Computed values

Hf2ZrW3N6 [P3, #143] was studied in PET-MAD-S 1.6 (machine-learned potential), where its energy of formation equals -1.07 eV per atom.
Zr2NbCN2 [P-3m1] was studied in PET-OMat-S (machine-learned potential), where its energy of formation equals -1.25 eV per atom.
Within PET-OMat-S (machine-learned potential), Ba2Bi [I4/mmm, #139] is found to have an energy of formation of -0.76 eV per atom.
Within HSE06, MgCd2ZnTe3S [Cm, #8] is found to have an energy of formation of -0.74 eV per atom.
Sc2TaNbO8 [Cm] was studied in PBEsol, where its energy of formation equals -3.22 eV per atom.
SnSi3Ge2C2 [Pm] was studied in HSE06 (remark: doubtful: it includes the strain energy of another functional's geometry), where its energy of formation equals 0.62 eV per atom.
Cs2RuF2I3Br [Fmm2, #42] was studied in PBEsol, where its energy of formation equals -1.40 eV per atom.
Within r²SCAN+SOC, AgCuAu2Sn2 [Cmme, #67] (remark: doubtful: it includes the strain energy of another functional's geometry) is found to have an energy of formation of -0.05 eV per atom.
PtSSe [Cm, #8] was studied in r²SCAN+D3(BJ), where its energy of formation equals -0.47 eV per atom.
Ca2YLu3O8 [Cm, #8] was studied in MACE-MPA-0 (machine-learned potential), where its energy of formation equals -3.55 eV per atom.
Rb3AuI2 [I4/mmm, #139] was studied in r2SCAN, where its energy of formation equals -1.31 eV per atom.
LaAuZnAs2 [P3m1] was studied in MACE-MPA-0 (machine-learned potential), where its energy of formation equals -0.72 eV per atom.
Within r2SCAN, Ga4Se3Te3 [Cm, #8] is found to have an energy of formation of -0.53 eV per atom.
TiMoSeTe3 [C2/m, #12] was studied in r²SCAN+rVV10, where its energy of formation equals -0.59 eV per atom.
LaAuGa6 [P4/mmm, #123] was studied in LAK (remark: doubtful: it includes the strain energy of another functional's geometry), where its energy of formation equals -0.42 eV per atom.
Within r²SCAN-L, Sc4SbTeSeS [P2/m] is found to have an energy of formation of -1.50 eV per atom.
BaSr2Fe2O6 [I4/mmm, #139] was studied in LDA (remark: not the ground state; doubtful: it includes the strain energy of another functional's geometry), where its energy of formation equals -2.56 eV per atom.
CaCuBi [F-43m, #216] was studied in HSE06 (remark: doubtful: it includes the strain energy of another functional's geometry), where its energy of formation equals -0.58 eV per atom.
Ti2Si [P63/mmc, #194] was studied in HSE06 (remark: doubtful: it includes the strain energy of another functional's geometry), where its energy of formation equals -0.69 eV per atom.
Within r2SCAN, TaAlCo3Cu [R3m, #160] is found to have an energy of formation of -0.14 eV per atom.
Na2AgPO4 [I-42m, #121] was studied in BLYP (remark: doubtful: it includes the strain energy of another functional's geometry), where its energy of formation equals -1.84 eV per atom.
VCrIrSi [F-43m, #216] was studied in PBEsol, where its energy of formation equals -0.50 eV per atom.
Fe5B2 [Cmmm, #65] was studied in HSE06 (remark: doubtful: it includes the strain energy of another functional's geometry), where its energy of formation equals -0.13 eV per atom.
Ir3Ni [P4/mmm, #123] was studied in r2SCAN, where its energy of formation equals 0.02 eV per atom.